Computed values

Q: What does PET-OMat-S (machine-learned potential) give for a sheet of SnS2 (+1.6% uniaxial strain along a shortest lattice vector, other dimensions held)?
A: The energy relative to the unstrained cell is 2.021 meV/atom and the uniaxial stress, positive in tension is 1.014 N/m.

Task: estimate the DFT-r2SCAN result for FePdNi6 [P4/mmm].
Answer: volume 11.3 Å³ per atom

Q: What does DFT-r2SCAN give for a two-dimensional crystal of platinum ditelluride (uniaxially strained by +2.25% along a shortest lattice vector, transverse dimensions unchanged)?
A: The ionization potential is 4.94 eV.

Task: estimate the PW91 result for PbAl2ZrO6 [P4/mmm] (fixed BaAl2ZrO6 cell).
Answer: hole mass (harmonic mean over directions) 2.033 m_e

Q: What does DFT-PBE give for Al2AsSb [R3m] (uniaxially strained by -4.5% along [0001])?
A: The lowest optical phonon at the zone centre (negative if imaginary) is 55.55 cm⁻¹.

Task: estimate the DFT-PBE result for NaEuZn2 [P4/mmm] (at 1 GPa).
Answer: lattice constant a 3.632 Å, lattice constant c 7.257 Å, density 5.304 g/cm³, mean distance to the nearest neighbour 3.135 Å, shortest distance from Zn to its first shell of neighbours 3.125 Å and longest distance from Zn to its first shell of neighbours 3.164 Å

Task: estimate the DFT-PBEsol result for InGa3Al2P6 [P-4m2] (biaxial ε_∥ = -3%, (110) plane).
Answer: energy relative to the unstrained cell 16.02 meV/atom and mean in-plane stress, positive in tension -4.143 GPa

Q: What does DFT-r2SCAN give for Ag2TaNbO6 [R3] (biaxial ε_∥ = +1.6%, (11-20) plane)?
A: The lattice constant c is 14.03 Å, the density is 7.852 g/cm³, the mean distance to the nearest neighbour is 2.011 Å, the shortest distance from Ta to its first shell of neighbours is 1.890 Å, the longest distance from Ta to its first shell of neighbours is 2.163 Å and the strain normal to the (11-20) plane is -1.534 %.